DFT results

When BiMg24Al15N32 [P1] is calculated with r²SCANh, the calculated bandgap energy is 2.49 eV.

We ran HSE06 hybrid DFT on cubic Sr3CdO4 [Pm-3m, cubic] and found that its calculated bandgap energy is 1.85 eV.

When the (10-12) surface plane of hexagonal LaCo4B [P6/mmm, hexagonal] is calculated with r2SCAN meta-GGA, the γ_surf is 1.80 J/m2.

We ran r2SCAN meta-GGA on tetragonal ZrPd6Au [P4/mmm, tetragonal] and found that its crystal elongation from the Wulff construction is 1.04, its flatness of the Wulff polyhedron is 1, its ⟨γ⟩_Wulff is 1.63 J/m2, its formation energy of a 5 nm nanoparticle is -0.294 eV per atom and its particle sphericity from the Wulff construction is 0.95.

When the (10-10) surface plane of trigonal Sc3AgGa2 [P-3m1, trigonal] is calculated with r2SCAN meta-GGA, the γ_surf is 1.38 J/m2.

We ran r²SCAN+rVV10 on Mg2NCl [R-3m] and found that its formation energy from the elements is -1.45 eV per atom.

When Cu3Ni4MnV16O48 [C2] is calculated with HSE06 hybrid DFT, the formation energy from the elements is -2.16 eV per atom.

We ran HSE06 hybrid DFT on a neutral selenium-site vacancy in stannite-type CuZn2InSe4 and found that its net moment change per monovacancy (ΔM_vac) is 0.00 Bohr magnetons.

We ran r2SCAN meta-GGA on the (11-20) surface of Hf2ZnAl3 [P63/mmc] and found that its γ_surf is 1.76 J/m2.

When Al8SiO14 [Pmc21] is calculated with r2SCAN meta-GGA, the volume per atom is 11.3 Å^3/atom.

When Mn3GaC [Pm-3m] is calculated with r2SCAN meta-GGA, the compression modulus is 115 GPa.

We ran r²SCANh on monoclinic PbHg8Zn7O16 [C2/m, monoclinic] (no spin) and found that its ρ is 9.31 g cm⁻³.